formula  symmetry  case  functional  remark  result  measured
Al2Ga2GeO8  C2/m  neutral Ga_Al center, 26-site supercell, all Δμ = 0 relative to the elemental phases  LDA  doubtful: it includes the strain energy of another functional's geometry  formation enthalpy 3.1 eV  -
BaSrTiSnO6  F-43m  -  MACE-MPA-0 (machine-learned potential)  -  VRH shear modulus G 93.86 GPa; VRH Young's modulus 233.1 GPa; highest Gamma-point phonon wavenumber of the calculated cell 742.3 cm^-1  -
ordered Mg0.125Cd0.125Zn0.75O  Pm  -  PBE  -  cell volume per atom 13 A^3/atom  -
(11-20) NiPd surface  R-3m  thickness t = 8.0 Å  PBE  -  work function 4.7 eV  -
ordered Sb2Se1.5TeS0.5  Cm  -  PBEsol+D3  -  cell volume per atom 27 A^3/atom  -
SnPb2S2Te  P3m1  F_S center (next to 6 Pb), 1 out of 8  RPBE  doubtful: it includes the strain energy of another functional's geometry  energy of substitution -1.6 eV  -
(010) ordered AlP0.5As0.25Sb0.25 surface  Cm  thickness t = 4.1 Å  PBE  -  ionization potential 5.7 eV  -
ScZrBC2  Cmcm  -  LAK  -  density of electronic states g(E) within roughly 0.4 eV on either side of the Fermi level 0.199 states/eV per atom  -
(11-20) ordered Mg0.5Hg0.5S surface  R3m  thickness t = 4.1 Å  HSE06@PBE  -  calculated minimum vertical band gap 3.755 eV  -
Mo  Im-3m  W substituting for Mo, 1 in 32  PBE  -  lattice parameter a 3.163 Å; average distance from the dopant site to its 8 nearest neighbors 2.742 Å; relative variation of the volume per atom 0.071 %  -
Al4RuOs  C2/m  neutral Ru_Os center, 36-site supercell, all Δμ = 0 relative to the elemental phases  PBE  doubtful: it includes the strain energy of another functional's geometry  formation enthalpy -0.3 eV  -
(001) beta-ruthenium tetraphosphide surface  -  thickness t = 11.7 Å  PET-MAD-S 1.6 (machine-learned potential)  -  specific surface energy 1.5 J/m2  -
2H-tin(IV) sulfide  P-3m1  2D slab, 3 layers thick  LDA  -  calculated minimum vertical band gap 1.551 eV  bulk SnS2 (CdI2 type, P-3m1): smallest direct gap = 2.88 eV (single crystal, forbidden direct transitions, optical absorption)
Y3Sc2InN6  P2/m  neutral Y vacancy (site 1 of 2), 24-atom cell  PBE  -  calculated largest eigenvalue gap in the neighborhood of the Fermi level 0.882 eV; calculated energy of the lowest unoccupied state relative to the highest occupied state 0.000 eV  -
(010) NiPtSi2 surface  Pmn2_1  thickness t = 16.2 Å  PBE  -  average distance from each atom to its closest neighbor 2.358 Å; vertical distance between the film's topmost and bottommost nuclei 15.20 Å; shortest nearest-neighbor distance 2.306 Å  -
(11-20) ordered In0.5Ga0.5P surface  P3m1  thickness t = 4.0 Å  PBEsol  -  ionization potential 5.7 eV  -